Calculated properties

crystal & space group & method & remark & calculated onset–gap separation (E_onset − E_gap) [eV] & photon energy hν at the 10 per micron onset of direct absorption [eV] & α_dir(589 nm) [per μm] & maximum theoretical PV efficiency for a 0.5-micrometer-thick absorber (direct absorption only) [%] \\
\hline
Mg1 Mn1 O12 V5 & P1, No. 1 & r²SCAN+U shifted to the HSE06 gap & - & 0.07 & 1.97 & 9.3 & 24.5 \\
Bi1 Co1 Ir1 O6 & P4₂nm, No. 102 & r²SCAN+U shifted to the HSE06 gap & - & 0.17 & 1.22 & 33 & 25.4 \\
C₁₀H₁₂O₄ & P1̄, No. 2 & r²SCAN+rVV10 shifted to the HSE06 gap & - & 0.00 & 2.54 & 0.00 & 12.6 \\
As1 Co2 H1 O6 & P1, No. 1 & r²SCAN+U shifted to the HSE06 gap & - & 0.02 & 2.67 & 0.00 & 10.9 \\
Ba2 In1 Se5 Tm1 & Cmc2₁, No. 36 & r²SCAN+rVV10 shifted to the HSE06 gap & 4f levels left out & 0.12 & 3.48 & 0.24 & 17.4 \\
O6 Pb1 Pd1 Te1 & P3̄1c, No. 163 & r²SCAN shifted to the HSE06 gap & - & 0.39 & 2.74 & 0.00 & 7.9 \\
C₁₈H₆Ag₂N₁₄ & P2₁/c, No. 14 & r²SCAN+rVV10 shifted to the HSE06 gap & - & 0.00 & 1.97 & 4.6 & 22.7 \\
IrSiS & P21/c & r²SCAN shifted to the HSE06 gap & - & 0.13 & 2.45 & 6.6 & 21.9 \\
Bi3 La1 Te6 & P2₁/m, No. 11 & r²SCAN+rVV10 shifted to the HSE06 gap & - & 0.19 & 1.80 & 38 & 27.2 \\
Ce1 Li1 Na1 Se3 & P2₁/m, No. 11 & r²SCAN+rVV10 shifted to the HSE06 gap & - & 0.25 & 2.07 & 12 & 21.0 \\
F3 Pt1 & R3̄, No. 148 & r²SCAN shifted to the HSE06 gap & - & 0.34 & 2.82 & 0.00 & 6.3 \\
Ba2 Np1 O6 Tl1 & C2/m, No. 12 & r²SCAN shifted to the HSE06 gap & - & 0.33 & 3.23 & 0.00 & 7.1 \\